crystal & symmetry & case & method & remark & result \\
\hline
Si-C bond cleavage in aqueous solution at the corner SiH-CH$_2$ site of the otherwise H-capped Si$_4$(CH$_2$)$_6$ cage (model cluster for SiC) by HF$_2$⁻ & - & direct mechanism with no adduct intermediate, 3 additional explicit waters, etchant concentration 1 mol/L & ωB97M-V/C-PCM//B3LYP-D4 & this method missed its lab check & Gibbs free energy barrier at 25 °C (largest rise from the reactants or any preceding minimum) 169.9 kJ mol⁻¹; log10 k (Eyring, per bond, k in s⁻¹, 25 °C, 1 M etchant) -17.0 \\
tungsten (W) & Im$\bar{3}$m, No. 229 & ordered alloy with Ti substituting for 1 of 16 W atoms, W$_{15}$Ti cell in Pm-3m, no net charge, uniaxial-stress tension in [100], other stress components zero & r2SCAN & - & volume strain ε$_V$ in tension at ε = 15% 5.6 %; volume strain ε$_V$ in tension at ε = 16.4% 5.8 %; volume strain ε$_V$ in tension at ε = 17.5% 5.9 %; volume strain ε$_V$ in tension at ε = 18.8% 6.0 %; volume strain ε$_V$ in tension at ε = 20% 6.0 % \\